Simulation summary

## rhombohedral CuLiH2 [#166]
r²SCAN results
theoretical density: 4.06 g cm⁻³
energy above the convex hull of competing phases: 147 meV atom⁻¹
atomization energy per atom: 2.62 eV per atom

## hexagonal BCl3 [#176]
r²SCAN results
theoretical density: 1.75 g cm⁻³
energy above the convex hull of competing phases: -427 meV atom⁻¹
atomization energy per atom: 3.64 eV per atom
lab value: BCl3 (hexagonal, P63): density 1.8 g/cm³ (calculated from unit cell)